First-principles data

Calculations on O_i defect in amorphous Ga-Zn oxide, cation ratio Ga:Zn = 5:1 (where the defect of charge 0 is a peroxide species, each O coordinated to Ga and Zn, the first at 1.98 and 2.02 Å, the second at 1.89 and 2.06 Å, respectively) with DFT-r2SCAN (remark: a learned potential made the glass; not checked against measurements, and a related check on crystals missed; the RPA puts such levels lower in energy; one site in one model; includes a lasting rearrangement of the glass) yield a transition level below conduction band (0/-2) of 1.37 eV. Calculations on a single N-for-O substitution in a low-density model of amorphous InGaZnO4 at 4.75 g/cm³ (original O-site coordination: 1 Ga + 2 In at 1.84, 2.04 and 2.11 Å, respectively) with DFT-HSE06 (remark: a learned potential made the glass; not checked against measurements, and a related check on crystals missed; a single hole may be bound too weakly; one site in one model) yield a transition level below conduction band (+1/0) of 0.48 eV and a transition level above valence band (+1/0) of 2.04 eV.